HSE06 on r2SCAN geometries predicts that an O atom (bonded to 4 In at 2.08 to 2.28 Å) in non-crystalline In–Ga–Zn oxide with [In]:[Ga]:[Zn] = 10:1:1 (defect-free, quenched sample 7) (remark: such values missed their lab check; a learned potential made the glass) has a quadrupole coupling C_Q of ¹⁷O of -1.44 MHz.
PBEsol ΔSCF on HSE06 geometries predicts that a Si atom (bonded to 3 Si at 2.34 to 2.38 Å and 1 Sb at 2.62 Å; bonded to the added Sb; 1.0 Å into the Si from the interface) at a Si dangling bond (backed by two O and one Si) with Sb in place of the Si (charge 0; 1.7 Å into the amorphous SiO2 from the interface) in a stack of Si(110)–SiO<sub>2</sub> interface (remark: atoms' shifts narrowly missed their lab check; one small model of the interface; the frozen core made Si's shifts 12% too large in test molecules) has a core-level Si 2p binding-energy shift (relative to the same atom without the defect) of -0.01 eV, an initial-state part of the Si 2p shift (relative to the same atom without the defect) of 0.12 eV and a final-state (screening) part of the Si 2p shift (relative to the same atom without the defect) of -0.13 eV.
DD-RSH-CAM predicts that O<sub>Sb</sub> in ordered AlSb<sub>0.5</sub>As<sub>0.5</sub> (No. 115) (an ordered alloy) (remark: spin-orbit coupling matters here, and is left out; this method missed its lab check) has a transition level above valence band (+1/-1) of 0.55 eV and a transition level below conduction band (+1/-1) of 0.87 eV.
rev-vdW-DF2 predicts that the band of the Ga-O stretch of O bonded to Ga and Mo (mixed with the skeletal bend at Mo bonded to Cl and three O; one mode per cell) at the reacting site after the step O-H* + MoO2Cl2 → O-MoO2Cl* + HCl on GaAs(110), with one OH on each top Ga and one H on each top As (1.4 nm² cell) (remark: the product may have lower forms) has a mean length of the stretching bonds of 1.907 Å.
r2SCAN+rVV10 predicts that the reaction N-H* + Sn(tBu)(NMe2)3 → N-Sn(tBu)(NMe2)2* + HNMe2 (first ligand exchange) on (0001) face of β-Si<sub>3</sub>N<sub>4</sub> bearing 6.0 NH<sub>2</sub> and 6.0 NH per 100 Å² (1.50 nm² cell) (remark: not checked against measurements) has an adsorption energy before reaction (negative if bound) of -1.03 eV, a reaction energy (from the separated reactants to the separated products) of -0.72 eV and a reaction energy (from the separated reactants to the adsorbed products, before desorption) of -0.09 eV.
r2SCAN+rVV10 gives the etch step (*Ge)2(*GeH)Ge(OH) + HCl(g) → (*Ge)2(*GeH)GeCl + H2O(g) (HCl replacing OH) on Ge(100)-2×1 with each dimer capped by one OH and one H and all OH aligned along one side of the row (at the Ge that starts bonded to O at 1.80, Ge at 2.44, Ge at 2.45 and Ge at 2.52 Å, whose 1.80 Å bond breaks, 1.28 nm² cell) (remark: a proton is already shared or passed in the adsorbed state; the saddle covers only a later part of the step) a zero-point correction to the activation barrier (from the adsorbed state) of 0.02 eV.
PBEsol on HSE06 geometries gives the Al<sub>Zr</sub>–C<sub>O</sub> pair in ordered Hf<sub>0.5</sub>Zr<sub>0.5</sub>O<sub>2</sub> (No. 7) (polar orthorhombic phase, Hf and Zr in alternate (001) planes, charge 0, spin 1/2, on the O site with 1 Hf and 2 Zr at a mean 2.11 Å, about C1 symmetry, nucleus: O with 1 C at 1.48 Å, 1 Zr at 2.11 Å and 2 Hf at 2.21 to 2.84 Å, 1.48 Å from the atom with the most spin) an isotropic ¹⁷O hyperfine coupling a of -0.50 MHz, an axial ¹⁷O hyperfine coupling b (A∥ = a + 2b) of -10.9 MHz, a quadrupole coupling eQVzz/h of ¹⁷O of -6.82 MHz and a net spin on the atom (in its Voronoi cell) of 0.068 electrons.
r2SCAN on HSE06 geometries gives the Mg<sub>Ti</sub>–H<sub>i</sub> pair in tetragonal SrTiO<sub>3</sub> (No. 140) (charge 0, spin 1/2, about C1 symmetry, nucleus: O with 2 Ti at 1.92 to 2.05 Å and 2 Sr at 2.66 to 2.69 Å, 2.55 Å from the atom with the most spin) (remark: this charge is never the stable one; some of the distortion may be the host's own) a quadrupole coupling eQVzz/h of ¹⁷O of -2.51 MHz and a net spin on the atom (in its Voronoi cell) of 0.156 electrons.
RPBE//rev-vdW-DF2 gives the reaction Mo((CH3)3CN)2(N(CH3)2)* → Mo((CH3)3CN)(N(CH3)2)* + (CH3)3CN* on Mo/Si-terminated tetragonal MoSi2(110) (remark: the saddle has no imaginary mode on a rigid slab) an activation barrier from the adsorbed reactant of 1.11 eV.
optB88-vdW on rev-vdW-DF2 geometries predicts that an ordered monolayer of the silanetriol C8H20O3Si (O-H* + R-Si(OH)3 → O-Si(OH)2R* + H2O, R = octyl) on hydroxylated m-HfO<sub>2</sub>(-111) (terminal OH: 2.3 per nm², bridging OH: 2.3 per nm²) (4.58 molecules per nm², 2 per cell) (remark: this kind of calculation missed its lab check; such changes were mostly too negative; the silanes aren't cross-linked) has a change in work function on coating (the step in the vacuum level, with no band bending) of -1.00 eV.
r2SCAN+rVV10 with HSE06 band edges predicts that Pd<sub>Bi</sub> in rhombohedral Bi<sub>2</sub>Te<sub>3</sub> (No. 166) (in the growth that favours it most, with chemical potentials relative to the elements of -0.54 eV for Pd and -0.29 eV for Bi) (remark: not checked against measurements) has a formation energy with Fermi level at valence band top (charge 0) of 1.23 eV, a formation energy with Fermi level at valence band top (charge -1) of 1.74 eV, a formation energy with Fermi level at valence band top (charge -2) of 2.51 eV, a formation energy with Fermi level at valence band top (charge -3) of 3.11 eV and a formation energy with Fermi level in mid gap of 1.23 eV.
r²SCAN predicts that an ordered substitutional alloy with Ru occupying 1/16 of the W sites in W (No. 229) (neutral W15Ru cell of symmetry Pm-3m, in tension along [100], other stresses relaxed) has a volume change (at 13.4% tensile strain) of 4.4 %, a volume change (at 15% tensile strain) of 4.5 % and a volume change (at 17.5% tensile strain) of 4.3 %.
DD-PBE0 on r2SCAN geometries gives amorphous SiOCN with 11% H and one added Ca atom (Fermi level at mid-gap) (remark: not checked against measurements; the glass is a bond-switching model; no lower charge was tried) a most stable charge state of 2 e.
r2SCAN+rVV10 gives O3 adsorbed on bare monoclinic WO3(001) (coverage 0.92 per nm², intact) a net Bader charge on the adsorbate of -0.01 e and a vacuum level shift on adsorption of -0.34 eV.
PBEsol on HSE06 geometries predicts that Pb<sub>Zr</sub> in monoclinic ZrO<sub>2</sub> (charge -1, spin 1/2, about C1 symmetry, nucleus: O with 3 Zr at 2.13 to 2.21 Å and 1 Pb at 2.31 Å, 2.31 Å from the atom with the most spin) (remark: this charge is never the stable one) has an isotropic ¹⁷O hyperfine coupling a of -56.2 MHz, an axial ¹⁷O hyperfine coupling b (A∥ = a + 2b) of -15.2 MHz, a quadrupole coupling eQVzz/h of ¹⁷O of -1.31 MHz and a net spin on the atom (in its Voronoi cell) of 0.104 electrons.
r2SCAN+rVV10 with PBEsol's Born charges and ε∞ predicts that Ruddlesden-Popper Sr4Zr3O10 ((001) film at -2% biaxial strain, space group P21/c, the ideal Ruddlesden-Popper cell's axes a ≤ b, single domain at 0 K and fixed strain) (remark: not checked against measurements; the Ruddlesden-Popper cell can't hold tilts that may lower it) has a lowest principal static permittivity of 22.6, a middle principal static permittivity of 29.8 and a highest principal static permittivity of 32.4.
optB88-vdW//rev-vdW-DF2 predicts that the reaction AlI3* + CuI* → AlI4* + Cu* on Al/Cu-terminated θ-CuAl2(101) (remark: this method puts whole depositions too far uphill) has a reaction energy (each species adsorbed separately) of 0.75 eV.
LC-ωPBE-D3(BJ)/SMD//B3LYP-D4 with no outer waters predicts that the aqueous equilibrium [Cu(CN)(H2O)3] + CN⁻ ⇌ [Cu(CN)2(H2O)]⁻ + 2 H2O (ligand, in any protonation state: cyanide) (remark: the same calculation in ωB97M-V/SMD missed its lab check; the method's mean absolute error on like measurements is 10.4 log units) has a log10 of the binding constant at 25 °C of 17.6.
r2SCAN+rVV10 gives the etch step CHF3(g) → CHF2 (on 1 Ni) + F (on 3 Ni) (CHF3 breaking its C-F bond) on uncovered Ni(111) surface (0.83 nm² cell) a zero-point correction to the activation barrier (from the adsorbed state) of -0.12 eV, a zero-point correction to the transition-state energy (relative to the separated reactants) of -0.11 eV, a zero-point correction to the adsorption energy before reaction of 0.01 eV and a zero-point correction to the reaction energy (from the separated reactants to the product) of -0.07 eV.
HISS predicts that Be<sub>Si</sub> in 3C-SiC (net spin 1 μB at charge -1 and 0 μB at charge -2) (remark: such values missed their lab check) has a relaxation energy (charge -1, from the geometry of charge -2) of 0.75 eV, a Huang Rhys factor (charge -1, from the geometry of charge -2) of 12, an effective phonon energy (charge -1, along the -1/-2 configuration coordinate) of 57 meV, a relaxation energy (charge -2, from the geometry of charge -1) of 0.89 eV, a Huang Rhys factor (charge -2, from the geometry of charge -1) of 12 and an effective phonon energy (charge -2, along the -1/-2 configuration coordinate) of 73 meV.
rev-vdW-DF2 gives the surface reaction (CH3)2NNH2_ads → CH3N(CH2)NH2_ads + H_ads on Ir(111) with 7.8 × 10¹⁴ cm⁻² of preadsorbed Cl (surface cell area 1.03 nm²) (remark: the search may have missed a lower arrangement of the layer) a C-H distance in the transition state (breaking bond) of 1.43 Å, a magnitude of the transition state's imaginary frequency (rigid slab) of 684 cm-1, a net Bader charge on the adsorbate in the transition state of 0.44 e and a zero-point correction to the forward barrier of -0.14 eV.
PBEsol + non-self-consistent spin-orbit coupling on rescaled r2SCAN geometries predicts that a free-standing 2.34 nm thick (110) film of AuAl2 (Fm-3m) (11 atomic layers, 300 K, current along [001]) (remark: not checked against measurements) has a ballistic conductance per width (Fermi level shifted by -0.2 eV) of 16.6 G₀/nm, a ballistic conductance per width (Fermi level shifted by -0.1 eV) of 14.7 G₀/nm, a ballistic conductance per width (Fermi level shifted by +0.1 eV) of 13.3 G₀/nm and a ballistic conductance per width (Fermi level shifted by +0.2 eV) of 14.0 G₀/nm.
r2SCAN+rVV10 gives strontium and tantalum co-doped tetragonal-phase Hf<sub>0.5</sub>Zr<sub>0.5</sub>O<sub>2</sub> (P42/nmc), at 3.12% and 6.25% of cation sites, respectively (stress-free, one quasi-random Zr15Hf14Ta2SrO64 cell) (remark: this method missed its lab check; the tetragonal cell is distorted, and is tetragonal only on average) an energy relative to the polar Pca21 phase of 34.0 meV per formula unit.
GGA-PBEsol gives the band of the symmetric Hf-N stretch of N bonded to two C and Hf (one mode per cell) at the reacting site after the step O-H* + Hf(NMe2)4 → O-Hf(NMe2)3* + HNMe2 on hydroxylated MgO(111), with 13.1 bridging OH per nm² (0.9 nm² cell) (remark: such values missed their lab check in r2SCAN+rVV10; the product may have lower forms; less sure, as it couples to atoms that were held) a harmonic wavenumber of 498 cm-1.
r²SCAN gives O substituting for N at the Σ13 (510)[001] symmetric tilt grain boundary in rock-salt TiN (substituting for N 1.0 Å from the boundary plane, one solute atom per 0.91 nm²) (remark: not checked against measurements) a segregation energy from a substitutional site in bulk TiN (negative if bound) of -0.40 eV.
harmonic transition-state theory on r2SCAN+rVV10//rev-vdW-DF2 predicts that MoO<sub>2</sub>Cl(ads) → MoO<sub>2</sub>(ads) + Cl(ads) on Mo<sub>3</sub>Si(110) (Si termination, O precoverage 8.9 nm⁻²) (1.35 nm² cell) (remark: the same calculation in rev-vdW-DF2 missed its lab check on clean surfaces' barriers; the surface itself rearranges; the layer rearranges into a higher form than its reference, and a lower one may exist; the layer has a lower arrangement that the search missed) has a log10 of the forward rate constant in s⁻¹ (200 °C) of 1.8, a log10 of the forward rate constant in s⁻¹ (300 °C) of 3.7 and a log10 of the forward rate constant in s⁻¹ (400 °C) of 4.9.
GGA-PBEsol gives Co (No. 225) (in tension along [111], other stresses relaxed) a transverse strain (along [1-10], at 1% tensile strain) of -0.2 %, a transverse strain (along [1-10], at 2.5% tensile strain) of -0.5 %, a transverse strain (along [1-10], at 5% tensile strain) of -0.9 %, a transverse strain (along [1-10], at 7.5% tensile strain) of -1.3 % and a transverse strain (along [1-10], at 10% tensile strain) of -1.6 %.
r²SCAN gives the Mo (bcc) grain boundary (Σ3, twist, (110) plane) with Nb solute (substituting on the most compressed Mo site, one solute atom per 0.84 nm²) (remark: this method missed its lab check) a segregation energy from a substitutional site in bulk Mo (negative if bound) of 0.05 eV.
RPBE on r2SCAN geometries gives one impact of a neutral 5 eV O atom on freestanding monolayer h-BN (incident along the normal, on a line that passes 0.71 Å from B at the top and 0.73 Å from N at the top, slab at 0 K) (remark: not checked against measurements; one trajectory, not a mean) a lasting energy change (of the relaxed slab holding the O and whatever left it, at rest, over the untouched slab and the free projectile) of -1.33 eV.
RPBE ΔSCF on r2SCAN+rVV10 geometries gives a surface Ag atom (bonded to 9 Ag, and to Cl of the adsorbate; level with the adsorbate-free surface's top heavy atom; one of 3 alike) beside the adsorbed product of the step MoO2Cl2 → MoO2Cl* + Cl* on bare (111)-oriented silver surface (coverage 0.87 per nm²) (remark: its lab check passed, but had no case like this; the product may have lower forms) a core-level Ag 3d5/2 binding energy (from the Fermi level, calibrated to one measured line) of 368.09 eV and a core-level Ag 3d5/2 binding-energy shift (relative to the substrate's own line) of -0.23 eV.
ωB97M-V//ωB97X-D3(BJ) gives the gas-phase ion-pair formation e⁻ + MgCp(OtBu) → Mg(OtBu)⁺ (rearranged) + Cp⁻ + e⁻ (remark: not checked against measurements) a thermochemical threshold energy at 0 K of 8.79 eV.
HSE gives V_O near the HfO<sub>2</sub>/GaN(0001) interface (1.9 Å into the amorphous HfO2 from interface 2, the N face, (000-1), of GaN against HfO2, at a site bonded to 2 Hf) (remark: one site in one model; this method missed its lab check) an effective correlation energy U (charge 0) of 0.09 eV and an effective correlation energy U (charge -1) of 0.39 eV.